compound  space group  theory  total magnetic moment per atom [Bohr magnetons per atom]
Sc3MnFe8  R3m  DFT (r2SCAN)  1.6
RuSnBa3O7  I4mm  DFT (r2SCAN)  0.2
TcAgLi2Cl8  C2/m  DFT (r2SCAN)  0.0
Cs2Y2NpSe6  C2/m  r2SCAN+rVV10  0.0